Compound	System	Method	Remark	Mayer bond order (MBO) of the cleaved Hf–Cl bond in the product	Mayer bond order of the product's new hafnium–silicon bond
gas-phase reaction HfCl4 + SiH3OSiOSiH3 → Hf(SiCl(OSiH3)2)Cl3	second reactant: a molecular model of a twofold Si, which is a silylene; surface modeled: silica	ωB97X-D3(BJ)	the new group bends back onto the metal, which a surface may not allow	0.04	0.81